r2SCAN+D3(BJ) run on monoclinic PtSeS [Pm, no. 6], Pm order with 50% unlike pairs finished: energy measured from that of the P2/m ordering with an unlike-pair fraction of 67% = 4.674 meV atom⁻¹